Calculated properties

At the r²SCAN level, a (010) slab of Ca8Mg2In intermetallic in Imm2 (film 8.8 angstroms in thickness) shows a workfunction of 2.9 eV.
According to HISS, the (010) ordered Cd0.5Hg0.5S0.25Te0.75 surface in Cm (film 11.2 angstroms in thickness) has a calculated min. direct gap of 1.671 eV.
At the HSEsol level, CaMgPd2Ga2 intermetallic in P-3m1 (remark: doubtful) shows a DOS near EF (about ±0.4 eV) of 0.358 states/eV per atom.
At the TASK level, Sb_{Se} (site 6 of 8) in a sheet of Pt4HfS2Se8 (substitution level 1/16) (remark: doubtful) shows a workfunction of 5.6 eV.
At the GGA-PBEsol level, enargite-type Cu3SbS4 shows a DOS near EF (about ±0.4 eV) of 0.321 states/eV per atom.
According to sX-LDA, Hf_{Ti} in silver titanium telluride Ag4TiTe4 in I-42m (substitution level 1/4) has a calculated maximum gap around the Fermi energy of 1.781 eV and a calculated occupied-unoccupied gap of 1.781 eV.
According to SOGGA, the (100) surface of MgGaNO in Pca21 (11.2 Å film) has an electron affinity of 3.3 eV.
According to GGA-PBEsol, the (100) ordered CdS0.5Se0.5 surface in Pmmn (film 7.8 angstroms in thickness) has a VBM depth below vacuum of 5.1 eV.
At the DFT-LDA level, V_{Sr}^× in strontium yttrium telluride SrY2Te4 in P2/m (28-atom cell, μi = μi(pure element)) (remark: doubtful: it includes the strain energy of another functional's geometry) shows an E_f of 5.0 eV.
At the HSE level, a (10-11) slab of Rh2Ni3 intermetallic in R-3m (film 8.9 angstroms in thickness) shows a DOS near EF (about ±0.2 eV) of 0.369 states/eV per atom, a DOS spin polarization near EF of -10.00 % and a maximum spin magnetic moment on a single atom of 1.252 μB.
According to r2SCAN+rVV10, a (001) slab of titanium tantalum oxide TiTaO4 in P2/c (film 5.0 angstroms in thickness) has an E_surf of 1.5 J/m2.
According to TM, a 2D sheet of Ga2Mg2S2Se3 in P-3m1 (2 monolayers) has a VBM depth below vacuum of 5.0 eV.
According to optB88-vdW, Ta_{Y} in YCo2Ga2 intermetallic in I4/mmm (substitution level 1/5) (remark: doubtful: it includes the strain energy of another functional's geometry) has a substitutional energy of 2.8 eV.
At the HSE level, the (10-10) Zn3Se2Te surface in P6_3mc (film 3.5 angstroms in thickness) shows a calculated min. direct gap of 2.865 eV.
According to HSE, a neutral O interstitial in Sr2FeAs2O6 in C2/m (33-atom cell) has a calculated occupied-unoccupied gap of 2.842 eV, a net μ_spin per cell of 12 μB and a maximum spin magnetic moment on a single atom of 3.549 μB.
According to vdW-DF2, Cr substituting for Al in delafossite CuAlO2 in R-3m (1 in 16) has a net μ_spin per cell of 3 μB and a maximum spin magnetic moment on a single atom of 2.768 μB.
At the r²SCAN level, Al_{i}^× in La2Ir3CuAl4 intermetallic in C222 (30-atom cell, μi = μi(pure element)) shows an E_f of 1.4 eV.
At the r²SCAN level, V_{F}^× (2-fold site) in NbNaRb2OF5 in I4mm (supercell of 30 atoms) shows an average outward relaxation of the first-neighbor shell around the defect of 0.200 Å and a greatest distance moved by any host atom of 0.225 Å.
At the HSE06@PBE level, the (010) orthorhombic KCNS surface (film 9.9 angstroms in thickness) shows a VBM depth below vacuum of 6.7 eV.
At the DFT-LDA level, the (110) surface of InGeI3 in Cmcm (16.5 Å film) shows a VBM depth below vacuum of 5.9 eV.
At the r2SCAN+D3(BJ) level, a neutral Sn-on-Hf antisite (site 1 of 2) in Hf2TaSnS8 in P3m1 (48-atom cell) (remark: doubtful: the average over energy may be far from the value at the Fermi level itself, and can even change the other way) shows a DOS near EF (about ±0.4 eV) of 0.175 states/eV per atom.
According to GGA-PBEsol, the (100) surface of YNbN2 in Pnma (14.0 Å film) has a workfunction of 3.8 eV.
At the HSE level, a (100) slab of BaGa4 intermetallic in I4/mmm (film 9.1 angstroms in thickness) (remark: doubtful: it includes the strain energy of another functional's geometry) shows an E_surf of 0.7 J/m2.
According to OFR2, Sb_{Pd}^× in palladium tin antimonide Pd2Sn4Sb in R-3m (28-atom cell, μi = μi(pure element)) (remark: doubtful: it includes the strain energy of another functional's geometry) has an E_f of 1.7 eV.